Computed values

Crystal & Space group & Case & Functional & Remark & Result \\
\hline
wurtzite aluminum nitride & P6$_3$mc, no. 186 & substitutional arsenic on the aluminum site, in its lowest form at each charge & DD-r2SCAN & not checked against measurements & lowest principal value of the force dipole tensor at defect charge q = 0 (positive when it dilates the crystal) 5.1 eV; intermediate principal elastic dipole component, charge 0 (sign convention: positive = expansive) 5.1 eV; largest eigenvalue of the defect force-dipole tensor at charge 0 (positive when the defect expands the lattice) 17.5 eV \\
alpha-aluminum oxide & R$\bar{3}$c, no. 167 & vacant oxygen site neighboring substitutional fluorine on the oxygen site, in its lowest form at each charge & r²SCAN & the supercell may bias an open shell's anisotropy; not checked against measurements & lowest principal value of the force dipole tensor at defect charge q = 0 (positive when it dilates the crystal) -1.4 eV; intermediate principal elastic dipole component, charge 0 (sign convention: positive = expansive) 3.4 eV; largest eigenvalue of the defect force-dipole tensor at charge 0 (positive when the defect expands the lattice) 16.2 eV \\
InGaZnO4 & P2/m & W on In's site next to a vacancy of Zn, with its cations ordered, in its lowest form at each charge & DD-r2SCAN & the supercell may bias an open shell's anisotropy; not checked against measurements & lowest principal value of the elastic dipole tensor for q = +2, E$_F$ = E$_{VBM}$ (positive = expansive) -11.3 eV; intermediate principal component of the defect elastic dipole in charge state +2, Fermi energy at the valence-band maximum, positive for a defect that expands the host -1.0 eV; highest principal component of the elastic dipole tensor, P$_{max}$ (charge state +2, Fermi level at the valence band maximum, positive for expansion of the host) 8.0 eV \\
θ-copper dialuminide & - & substitutional gold on the copper site & RPBE & not checked against measurements & lowest principal elastic dipole moment (positive sign: defect expands the lattice) 4.6 eV; median of the three elastic dipole tensor eigenvalues (positive when the crystal tends to expand) 4.6 eV; P$_1$ (elastic dipole principal values ordered P$_1$ ≥ P$_2$ ≥ P$_3$, positive for dilatation of the crystal) 6.6 eV \\
alpha-quartz silica & P3$_2$21, no. 154 & interstitial oxygen neighboring substitutional arsenic on the silicon site, in its lowest form at each charge & DD-r2SCAN & not checked against measurements & lowest principal value of the elastic dipole tensor for q = +1, E$_F$ = E$_{VBM}$ (positive = expansive) -2.9 eV; intermediate principal component of the defect elastic dipole in charge state +1, Fermi energy at the valence-band maximum, positive for a defect that expands the host -0.9 eV; highest principal component of the elastic dipole tensor, P$_{max}$ (charge state +1, Fermi level at the valence band maximum, positive for expansion of the host) 11.9 eV \\
monoclinic hafnia & P2$_1$/c, no. 14 & nitrogen interstitial defect neighboring a nitrogen interstitial defect, in its lowest form at each charge & DD-r2SCAN & not checked against measurements & lowest principal value of the elastic dipole tensor for q = +2, E$_F$ = E$_{VBM}$ (positive = expansive) 10.9 eV; intermediate principal component of the defect elastic dipole in charge state +2, Fermi energy at the valence-band maximum, positive for a defect that expands the host 20.5 eV; highest principal component of the elastic dipole tensor, P$_{max}$ (charge state +2, Fermi level at the valence band maximum, positive for expansion of the host) 27.2 eV \\
cuprite copper(I) oxide & - & vacant copper site, in its lowest form at each charge & DD-r2SCAN & not checked against measurements & lowest principal value of the elastic dipole tensor for q = -1, E$_F$ = E$_{VBM}$ (positive = expansive) -6.9 eV; intermediate principal component of the defect elastic dipole in charge state -1, Fermi energy at the valence-band maximum, positive for a defect that expands the host -6.9 eV; highest principal component of the elastic dipole tensor, P$_{max}$ (charge state -1, Fermi level at the valence band maximum, positive for expansion of the host) -6.6 eV \\
wurtzite beryllium oxide & - & hydrogen interstitial defect neighboring a vacant beryllium site, in its lowest form at each charge & HSE & not checked against measurements & lowest principal value of the force dipole tensor at defect charge q = 0 (positive when it dilates the crystal) 2.2 eV; intermediate principal elastic dipole component, charge 0 (sign convention: positive = expansive) 3.4 eV; largest eigenvalue of the defect force-dipole tensor at charge 0 (positive when the defect expands the lattice) 5.6 eV \\
cubic indium(III) oxide & - & interstitial oxygen neighboring substitutional silicon on the indium site, in its lowest form at each charge & HSE & the supercell may bias an open shell's anisotropy; not checked against measurements & lowest principal value of the elastic dipole tensor for q = +2, E$_F$ = E$_{VBM}$ (positive = expansive) -9.5 eV; intermediate principal component of the defect elastic dipole in charge state +2, Fermi energy at the valence-band maximum, positive for a defect that expands the host -3.0 eV; highest principal component of the elastic dipole tensor, P$_{max}$ (charge state +2, Fermi level at the valence band maximum, positive for expansion of the host) 5.0 eV \\
zinc-blende InP & F-43m & Cu on In's site, in its lowest form at each charge & HSE & - & lowest principal value of the force dipole tensor at defect charge q = 0 (positive when it dilates the crystal) -9.0 eV; intermediate principal elastic dipole component, charge 0 (sign convention: positive = expansive) -9.0 eV; largest eigenvalue of the defect force-dipole tensor at charge 0 (positive when the defect expands the lattice) -3.3 eV \\
diamond cubic Si & Fd-3m & Al on Si's site next to B on Si's site, in its lowest form at each charge & HSE & - & lowest principal value of the elastic dipole tensor for q = -1, E$_F$ = E$_{VBM}$ (positive = expansive) -10.7 eV; intermediate principal component of the defect elastic dipole in charge state -1, Fermi energy at the valence-band maximum, positive for a defect that expands the host -5.6 eV; highest principal component of the elastic dipole tensor, P$_{max}$ (charge state -1, Fermi level at the valence band maximum, positive for expansion of the host) -5.6 eV \\
hexagonal close-packed ruthenium & - & zirconium substitutional & RPBE & the same calculation in PBEsol missed its lab check & lowest principal elastic dipole moment (positive sign: defect expands the lattice) 11.9 eV; median of the three elastic dipole tensor eigenvalues (positive when the crystal tends to expand) 11.9 eV; P$_1$ (elastic dipole principal values ordered P$_1$ ≥ P$_2$ ≥ P$_3$, positive for dilatation of the crystal) 15.7 eV \\
zinc-blende silicon carbide & - & germanium interstitial defect, in the lowest form on its migration path & GGA-PBEsol & a rival form or path lies close; not checked against measurements & lowest principal value of the force dipole tensor at defect charge q = 0 (positive when it dilates the crystal) 16.0 eV; intermediate principal elastic dipole component, charge 0 (sign convention: positive = expansive) 33.9 eV; largest eigenvalue of the defect force-dipole tensor at charge 0 (positive when the defect expands the lattice) 46.0 eV \\
beta-Ga2O3 & C2/m & Nb on Ga's site, in its lowest form at each charge & DD-r2SCAN & the supercell may bias an open shell's anisotropy; not checked against measurements & lowest principal value of the elastic dipole tensor for q = +1, E$_F$ = E$_{VBM}$ (positive = expansive) 6.1 eV; intermediate principal component of the defect elastic dipole in charge state +1, Fermi energy at the valence-band maximum, positive for a defect that expands the host 8.1 eV; highest principal component of the elastic dipole tensor, P$_{max}$ (charge state +1, Fermi level at the valence band maximum, positive for expansion of the host) 10.5 eV \\
hexagonal lanthana & P$\bar{3}$m1, no. 164 & vacant lanthanum site neighboring substitutional fluorine on the oxygen site, in its lowest form at each charge & r²SCAN & not checked against measurements & lowest principal value of the elastic dipole tensor for q = -4, E$_F$ = E$_{VBM}$ (positive = expansive) 3.3 eV; intermediate principal component of the defect elastic dipole in charge state -4, Fermi energy at the valence-band maximum, positive for a defect that expands the host 16.1 eV; highest principal component of the elastic dipole tensor, P$_{max}$ (charge state -4, Fermi level at the valence band maximum, positive for expansion of the host) 17.0 eV \\
wurtzite GaN & P63mc & F on N's site, in its lowest form at each charge & DD-r2SCAN & not checked against measurements & lowest principal value of the elastic dipole tensor for q = +2, E$_F$ = E$_{VBM}$ (positive = expansive) 3.9 eV; intermediate principal component of the defect elastic dipole in charge state +2, Fermi energy at the valence-band maximum, positive for a defect that expands the host 10.4 eV; highest principal component of the elastic dipole tensor, P$_{max}$ (charge state +2, Fermi level at the valence band maximum, positive for expansion of the host) 10.4 eV \\